Computed values

[DFT-r2SCAN] Ca2RuAgO6 (space group R3), point defect v_Ag⁰, 40-atom supercell: net magnetic moment of the simulation cell (spin only) = 3 μB, highest spin moment of any atom = 1.119 μB
[PBEsol+SOC] Ra2TeF2 (space group I4/mmm), As substituting for Te, 1 in 5: net magnetic moment of the simulation cell (spin only) = 0.985 μB, largest magnitude of the atomic orbital moment μL = 0.191 μB
[DFT-r2SCAN] fergusonite lanthanum niobate (space group C2/c), point defect Zn_Nb, 1-in-4 replacement: net magnetic moment of the simulation cell (spin only) = 3 μB, highest spin moment of any atom = 0.838 μB
[DFT-PBEsol] Gd7RuI12 (space group R-3), point defect Hf_Gd (6-fold site), 1-in-14 replacement (remark: doubtful): net magnetic moment of the simulation cell (spin only) = 92.75 μB, highest spin moment of any atom = 7.006 μB